First-principles data

Calculations on Ti2MoFe [Pmma] with r²SCAN yield a closest Ti–Fe contact distance of 2.57 Å and a closest Ti–Mo contact distance of 2.65 Å.
With r²SCAN, we obtain for La₂MgIn₃ [Fmmm, No. 69] a closest Mg–In contact distance of 2.86 Å and a closest La–In contact distance of 3.48 Å.
Calculations on Nb4Pd [Fmmm] with r²SCAN yield a closest Nb–Pd contact distance of 2.76 Å and a closest Nb–Nb contact distance of 2.79 Å.
Calculations on AgZn [Cm, No. 8] with r²SCAN yield a closest Zn–Zn contact distance of 2.67 Å and a closest Ag–Zn contact distance of 2.69 Å.
Calculations on RbV5S8 [Cm] with r²SCAN yield a closest V–S contact distance of 2.29 Å and a closest Rb–S contact distance of 3.32 Å.
Calculations on ZrIrSn [F4̄3m, No. 216] with r²SCAN yield a closest Ir–Sn contact distance of 2.76 Å and a closest Zr–Ir contact distance of 2.76 Å.
With r²SCAN, we obtain for YPtAg₂ [I4/mmm, No. 139] a closest Ag–Ag contact distance of 2.86 Å and a closest Y–Pt contact distance of 2.86 Å.
With r2SCAN+rVV10, we obtain for NaCeBrCl₄ [C2/m, No. 12] a closest Ce–Cl contact distance of 2.57 Å, a closest Na–Cl contact distance of 2.73 Å and a closest Ce–Br contact distance of 2.87 Å.
Calculations on NbRuSi [Pnma, No. 62] with r²SCAN yield a closest Ru–Si contact distance of 2.39 Å and a closest Nb–Si contact distance of 2.72 Å.
With r²SCAN, we obtain for La₂RhPt₃Zn₄ [P4̄m2, No. 115] a closest Pt–Zn contact distance of 2.49 Å, a closest Rh–Zn contact distance of 2.51 Å and a closest La–Zn contact distance of 3.25 Å.
Calculations on Ba3YbNb2O9 [P-3m1] with r²SCAN yield a closest Nb–O contact distance of 1.94 Å, a closest Yb–O contact distance of 2.24 Å and a closest Ba–O contact distance of 2.92 Å.
Calculations on Y₂Co₃Si₅ [C2/c, No. 15] with r²SCAN yield a closest Co–Si contact distance of 2.24 Å and a closest Y–Si contact distance of 2.84 Å.
Calculations on C17H10FN3O2 [P-1] with r2SCAN+rVV10 yield a closest C–H contact distance of 1.08 Å, a closest C–O contact distance of 1.21 Å, a closest N–N contact distance of 1.30 Å, a closest C–C contact distance of 1.36 Å, a closest C–F contact distance of 1.36 Å and a closest C–N contact distance of 1.36 Å.
Calculations on Ca₂NiPoO₆ [P2₁/c, No. 14] with r2SCAN+U yield a closest Po–O contact distance of 2.05 Å, a closest Ni–O contact distance of 2.07 Å and a closest Ca–O contact distance of 2.33 Å.
With r²SCAN, we obtain for LaFeIn5 [P4/mmm] a closest Fe–In contact distance of 2.77 Å and a closest La–In contact distance of 3.33 Å.
Calculations on ZnHPO₄·H₂O [P1̄, No. 2] with r2SCAN+rVV10 yield a closest H–O contact distance of 0.97 Å, a closest P–O contact distance of 1.52 Å and a closest Zn–O contact distance of 1.98 Å.
Calculations on NaMn₂Cr₃S₈ [R3m, No. 160] with r²SCAN yield a closest Mn–S contact distance of 2.34 Å, a closest Cr–S contact distance of 2.37 Å and a closest Na–S contact distance of 2.50 Å.
Calculations on Hf₂NbC₃ [Immm, No. 71] with r²SCAN yield a closest Nb–C contact distance of 2.27 Å and a closest Hf–C contact distance of 2.29 Å.
With r²SCAN, we obtain for ZrPd7Ge2 [I4/mmm] a closest Pd–Ge contact distance of 2.50 Å, a closest Pd–Pd contact distance of 2.84 Å and a closest Zr–Pd contact distance of 2.84 Å.
Calculations on TiPdZn₆ [Amm2, No. 38] with r²SCAN yield a closest Zn–Zn contact distance of 2.61 Å, a closest Pd–Zn contact distance of 2.68 Å and a closest Ti–Zn contact distance of 2.68 Å.
Calculations on C₄H₅ErN₂O₇S [P2₁/c, No. 14] with r2SCAN+rVV10 yield a closest O–H contact distance of 0.98 Å, a closest N–H contact distance of 1.01 Å, a closest C–H contact distance of 1.07 Å, a closest C–O contact distance of 1.26 Å, a closest C–N contact distance of 1.31 Å and a closest C–C contact distance of 1.37 Å.
With r²SCAN, we obtain for SrNbO₃ [Imma, No. 74] a closest Nb–O contact distance of 2.02 Å and a closest Sr–O contact distance of 2.63 Å.
With r²SCAN, we obtain for NiRuRh₂ [Pmmm, No. 47] a closest Rh–Rh contact distance of 2.58 Å, a closest Ni–Rh contact distance of 2.62 Å and a closest Ni–Ru contact distance of 2.62 Å.
With r²SCAN, we obtain for Pd5Ga2Al [Pbam] a closest Pd–Al contact distance of 2.50 Å and a closest Pd–Ga contact distance of 2.59 Å.
With r²SCAN, we obtain for WCo₂Ni₆ [C2/m, No. 12] a closest Co–Co contact distance of 2.43 Å, a closest Co–Ni contact distance of 2.46 Å, a closest Ni–Ni contact distance of 2.46 Å and a closest W–Ni contact distance of 2.51 Å.
With r²SCAN, we obtain for Cs3Pu2O7 [I4/mmm] a closest Pu–O contact distance of 1.92 Å and a closest Cs–O contact distance of 3.09 Å.
Calculations on W₂Te₃Se [P6̄m2, No. 187] with r2SCAN+rVV10 yield a closest W–Se contact distance of 2.57 Å and a closest W–Te contact distance of 2.71 Å.
With r2SCAN+U+rVV10, we obtain for CsNiRhBr₆ [P312, No. 149] a closest Rh–Br contact distance of 2.49 Å, a closest Ni–Br contact distance of 2.55 Å and a closest Cs–Br contact distance of 3.55 Å.
With r²SCAN, we obtain for Pd2Pt2Zn [Immm] a closest Pt–Pt contact distance of 2.66 Å, a closest Pt–Zn contact distance of 2.72 Å and a closest Pd–Pd contact distance of 2.75 Å.
Calculations on SrLaAgTe₃ [Pnma, No. 62] with r2SCAN+rVV10 yield a closest Ag–Te contact distance of 2.74 Å, a closest La–Te contact distance of 3.26 Å and a closest Sr–Te contact distance of 3.38 Å.
Calculations on CrH₂ [I4/mmm, No. 139] with r²SCAN yield a closest Cr–H contact distance of 1.87 Å.
With r²SCAN, we obtain for La₃NdO₄Se₃ [Amm2, No. 38] a closest La–O contact distance of 2.34 Å, a closest Nd–O contact distance of 2.36 Å and a closest Se–Se contact distance of 2.49 Å.